Calculated properties

PBE+D3(BJ) predicts that a freestanding sheet of BiSbI6 (P312) (3 layers) has an ionisation energy of 6.06 eV. DFT-PBEsol gives the (110) surface plane of ZrAlC2 (P4/mmm) (4.6 Å film) a DOS near E_F (about ±0.2 eV) of 0.387 states/eV per atom. MACE-MPA-0 (machine-learned potential) gives the (100) surface plane of SnHfO4 (Cmmm) (13.5 Å film) a specific surface energy of 0.87 J/m2. DFT-PBEsol predicts that the (010) surface plane of ordered CuCl0.5Br0.5 (Pmc21) (13.2 Å film) has an ionisation energy of 5.21 eV.